{"compound": "AlH3(N(CH3)3) adsorbed on Al/Rh-terminated RhAl(110) precovered with 15.8 Al per nm²", "system": "1.01 nm² cell", "method": "RPBE//rev-vdW-DF2", "remark": "the same calculation in rev-vdW-DF2 missed its lab check on clean surfaces; the surface itself rearranges; an adsorbed state may be short-lived; it may split as it lands", "change in adsorption energy from the clean surface (positive if weaker) [eV]": 1.75}
{"compound": "HI on acac-precovered Mo(110) (2.3 acac/nm²)", "system": "1.75 nm² cell, acac: acetylacetonate", "method": "r2SCAN+rVV10//rev-vdW-DF2", "remark": "the same calculation in rev-vdW-DF2 missed its lab check on clean surfaces; an adsorbed state may be short-lived; the layer has a lower arrangement that the search missed; the clean surface's cell may differ in width", "change in adsorption energy from the clean surface (positive if weaker) [eV]": 0.49}
{"compound": "SiH3CH3 adsorbed on Si-terminated C54-TiSi2(111) precovered with 3.9 (Cp) per nm²", "system": "surface cell area 1.82 nm²", "method": "RPBE//rev-vdW-DF2", "remark": "the same calculation in rev-vdW-DF2 missed its lab check on clean surfaces; the layer has a lower arrangement that the search missed; the clean surface's cell may differ in width; it binds differently on the clean surface", "change in adsorption energy from the clean surface (positive if weaker) [eV]": -0.03}
{"compound": "SiH3SiH2SiH2 on Co/Si-terminated CoSi(100) with 13.7 preadsorbed Si atoms per nm²", "system": "surface cell area 1.17 nm²", "method": "rev-vdW-DF2", "remark": "this method missed its lab check on clean surfaces; an adsorbate has partly split; an adsorbed state may be short-lived; the clean surface was searched harder than the layer", "change in adsorption energy from the clean surface (positive if weaker) [eV]": 2.44}